PBEsol ΔSCF on r2SCAN+rVV10 geometries predicts that a surface Sn atom (bonded to 5 O, and to O of the adsorbate; 1.5 Å below the adsorbate-free surface's top heavy atom; one of 2 alike) beside reacted HCOOH (split into CHO2 (on Sn) and H (on O)) on clean rutile SnO₂(110) surface (areal coverage of 0.78 per square nanometer) (remark: its lab check passed, but had no case like this; other products may be lower) has a tin 3d5/2 core-electron binding energy shift (ΔCEBE) from the same level in the substrate of 0.37 eV.